Calculated properties

1. splitting of surface-bound HCHO into surface-bound CH<sub>2</sub> and O on the rhodium (111) surface already carrying 1.9 ethylcyclopentadienyl ligands per square nanometer, in-plane cell area 1.57 nm²: harmonic transition-state theory on RPBE//rev-vdW-DF2 (remark: any barrier to entering the layer is left out) log10 of the probability of reaction per impinging gas molecule at 300 °C, provided the layer does not block it -9.5
2. oxygen vacancy near the interface between Al<sub>2</sub>O<sub>3</sub> and In-terminated InP(001), 0.1 Å into the amorphous Al2O3 from interface 1, the upper cation-terminated (001) face of InP against Al2O3, total charge +2, reaction: H in the O vacancy + H on a nearby anion → the vacancy + H2: r2SCAN + transition-state theory with a kT/h prefactor (remark: one path at one site in one model; not checked against measurements) log10(k<sub>reverse</sub> [s⁻¹]) at 125 °C, incl. ZPE 2.4, log10(k<sub>reverse</sub> [s⁻¹]) at 400 °C, incl. ZPE 6.9